formula, symmetry, method, result
BeZr2BN, "R-3m, rhombohedral", DFT (r2SCAN), phonon-limited resistivity at room temperature along the most conductive direction (r2SCAN) 10.49 uOhm cm
CuNiCaP2, "P4/nmm, tetragonal", DFT (r2SCAN), "phonon-limited resistivity at room temperature along the most conductive direction (r2SCAN) 24.11 uOhm cm; maximum-to-minimum directional resistivity ratio from the r²SCAN functional 2.19; phonon-limited resistivity at 77 K from the Ziman formula (r2SCAN) 4.33 uOhm cm; phonon-limited temperature coefficient of resistivity α (r2SCAN, 300 K) 0.372 % per K; Drude mean free time of electrons at room temperature from the r2SCAN functional 14.2 fs; r2SCAN plasma frequency 3.41 eV"
Hf3O, "P-31m, trigonal", DFT (r2SCAN), "phonon-limited resistivity at room temperature along the most conductive direction (r2SCAN) 27.97 uOhm cm; maximum-to-minimum directional resistivity ratio from the r²SCAN functional 3.33; phonon-limited resistivity at 77 K from the Ziman formula (r2SCAN) 8.62 uOhm cm; phonon-limited temperature coefficient of resistivity α (r2SCAN, 300 K) 0.365 % per K; Drude mean free time of electrons at room temperature from the r2SCAN functional 9.8 fs; r2SCAN plasma frequency 3.09 eV"
ZrPdPt2, Cmcm, DFT (r2SCAN), "phonon-limited resistivity at room temperature along the most conductive direction (r2SCAN) 12.84 uOhm cm; maximum-to-minimum directional resistivity ratio from the r²SCAN functional 1.43; phonon-limited resistivity at 77 K from the Ziman formula (r2SCAN) 2.58 uOhm cm; phonon-limited temperature coefficient of resistivity α (r2SCAN, 300 K) 0.357 % per K; Drude mean free time of electrons at room temperature from the r2SCAN functional 48.3 fs; r2SCAN plasma frequency 2.54 eV"
HfSc3N4, "Pm-3m, cubic", DFT (r2SCAN), "phonon-limited resistivity at room temperature along the most conductive direction (r2SCAN) 11.18 uOhm cm; maximum-to-minimum directional resistivity ratio from the r²SCAN functional 1.00; phonon-limited resistivity at 77 K from the Ziman formula (r2SCAN) 0.60 uOhm cm; phonon-limited temperature coefficient of resistivity α (r2SCAN, 300 K) 0.515 % per K; Drude mean free time of electrons at room temperature from the r2SCAN functional 16.9 fs; r2SCAN plasma frequency 5.08 eV"
Co2KAs2, "I4/mmm, tetragonal", DFT (r2SCAN), "phonon-limited resistivity at room temperature along the most conductive direction (r2SCAN) 16.61 uOhm cm; maximum-to-minimum directional resistivity ratio from the r²SCAN functional 7.20; phonon-limited resistivity at 77 K from the Ziman formula (r2SCAN) 3.54 uOhm cm; phonon-limited temperature coefficient of resistivity α (r2SCAN, 300 K) 0.366 % per K; Drude scattering time τ at room temperature 21.1 fs; r2SCAN plasma frequency 3.16 eV"
AuIrLuDy, "F-43m, cubic", DFT (r2SCAN), "phonon-limited resistivity at room temperature along the most conductive direction (r2SCAN) 12.27 uOhm cm; maximum-to-minimum directional resistivity ratio from the r²SCAN functional 1.00; phonon-limited resistivity at 77 K from the Ziman formula (r2SCAN) 2.76 uOhm cm; phonon-limited temperature coefficient of resistivity α (r2SCAN, 300 K) 0.340 % per K; Drude mean free time of electrons at room temperature from the r2SCAN functional 11.0 fs; r2SCAN plasma frequency 6.01 eV"
Sc3P2S, "P-3m1, trigonal", DFT (r2SCAN), "phonon-limited resistivity at room temperature along the most conductive direction (r2SCAN) 13.40 uOhm cm; maximum-to-minimum directional resistivity ratio from the r²SCAN functional 1.59; phonon-limited resistivity at 77 K from the Ziman formula (r2SCAN) 1.24 uOhm cm; phonon-limited temperature coefficient of resistivity α (r2SCAN, 300 K) 0.407 % per K; Drude mean free time of electrons at room temperature from the r2SCAN functional 19.3 fs; r2SCAN plasma frequency 4.07 eV"
Ta2SrNaO6, "R-3, rhombohedral", DFT (r2SCAN), "phonon-limited resistivity at room temperature along the most conductive direction (r2SCAN) 18.13 uOhm cm; maximum-to-minimum directional resistivity ratio from the r²SCAN functional 1.02; phonon-limited resistivity at 77 K from the Ziman formula (r2SCAN) 1.37 uOhm cm; phonon-limited temperature coefficient of resistivity α (r2SCAN, 300 K) 0.476 % per K; Drude mean free time of electrons at room temperature from the r2SCAN functional 20.3 fs; r2SCAN plasma frequency 3.62 eV"
BeTi3B5, "Cmcm, orthorhombic", DFT (r2SCAN), phonon-limited resistivity at room temperature along the most conductive direction (r2SCAN) 7.36 uOhm cm
NbBi, P4/nmm, DFT (r2SCAN), "phonon-limited resistivity at room temperature along the most conductive direction (r2SCAN) 36.91 uOhm cm; maximum-to-minimum directional resistivity ratio from the r²SCAN functional 2.95; phonon-limited resistivity at 77 K from the Ziman formula (r2SCAN) 8.89 uOhm cm; phonon-limited temperature coefficient of resistivity α (r2SCAN, 300 K) 0.351 % per K; Drude mean free time of electrons at room temperature from the r2SCAN functional 8.0 fs; r2SCAN plasma frequency 3.58 eV"
NiAcGe2Si, "I4mm, tetragonal", DFT (r2SCAN), "phonon-limited resistivity at room temperature along the most conductive direction (r2SCAN) 10.04 uOhm cm; maximum-to-minimum directional resistivity ratio from the r²SCAN functional 3.47; phonon-limited resistivity at 77 K from the Ziman formula (r2SCAN) 1.87 uOhm cm; phonon-limited temperature coefficient of resistivity α (r2SCAN, 300 K) 0.372 % per K; Drude mean free time of electrons at room temperature from the r2SCAN functional 16.0 fs; r2SCAN plasma frequency 4.82 eV"
Be3IrNi, "I4mm, tetragonal", DFT (r2SCAN), "phonon-limited resistivity at room temperature along the most conductive direction (r2SCAN) 10.21 uOhm cm; maximum-to-minimum directional resistivity ratio from the r²SCAN functional 1.89; ρ_ph(77 K) from Ziman's resistivity formula 1.55 uOhm cm; phonon-limited temperature coefficient of resistivity α (r2SCAN, 300 K) 0.413 % per K; Drude mean free time of electrons at room temperature from the r2SCAN functional 13.8 fs; r2SCAN plasma frequency 5.41 eV"
Sn4ZnCu3Lu4, "P3m1, trigonal", DFT (r2SCAN), phonon-limited resistivity at room temperature along the most conductive direction (r2SCAN) 22.03 uOhm cm
Al4Be16Rh3Ru, "P-43m, cubic", DFT (r2SCAN), phonon-limited resistivity at room temperature along the most conductive direction (r2SCAN) 15.88 uOhm cm; maximum-to-minimum directional resistivity ratio from the r²SCAN functional 1.00; phonon-limited resistivity at 77 K from the Ziman formula (r2SCAN) 0.71 uOhm cm; phonon-limited TCR at room temperature 0.535 % per K; Drude mean free time of electrons at room temperature from the r2SCAN functional 32.6 fs; r2SCAN plasma frequency 3.07 eV
InCuPr, "P-62m, hexagonal", DFT (r2SCAN), phonon-limited resistivity at room temperature along the most conductive direction (r2SCAN) 44.01 uOhm cm